Computed values

ordered Rb₀.₅K₀.₅Se (P6̄2m)
functional: r2SCAN+rVV10
formation energy from the elements: -1.09 eV/atom

Li₂CoMnCl₆ (R3)
functional: r2SCAN+U
formation energy from the elements: -1.61 eV/atom

Na₃Mn₃FeS₈ (R3̄m)
functional: r²SCAN
formation energy from the elements: -0.96 eV/atom

ThMn₂Ge₂ (I4/mmm)
functional: r²SCAN
formation energy from the elements: -0.60 eV/atom

C14H12CuN6NiO2 (C2/c)
functional: r2SCAN+rVV10
formation energy from the elements: -0.07 eV/atom

Sc₂TiNi₂ (Immm)
functional: r²SCAN
formation energy from the elements: -0.31 eV/atom

kappa-phase Hf₉V₄S
functional: r²SCAN
formation energy from the elements: -0.23 eV/atom

Ta₄Nb₃Mo₂ (P1̄)
functional: r²SCAN
formation energy from the elements: -0.07 eV/atom

La3Mg (I4/mmm)
functional: r²SCAN
formation energy from the elements: -0.04 eV/atom

La9YSn2 (P4/mmm)
functional: r²SCAN
formation energy from the elements: -0.34 eV/atom

NaSnO(AsO4) (C2/c)
functional: r²SCAN
formation energy from the elements: -1.75 eV/atom

Cs2NpO2S2 (C2/m)
functional: r2SCAN+rVV10
formation energy from the elements: -2.20 eV/atom

Ni₃Rh₃Se₈ (R3̄m)
functional: r²SCAN
formation energy from the elements: -0.46 eV/atom

Sr₃SbP (P2₁/c)
functional: r2SCAN+rVV10
formation energy from the elements: -1.23 eV/atom

Pa₂PuS₃ (C2/m)
functional: r²SCAN
formation energy from the elements: -1.88 eV/atom

Ca₂CrAl₃ (P6₃/mmc)
functional: r²SCAN
formation energy from the elements: -0.27 eV/atom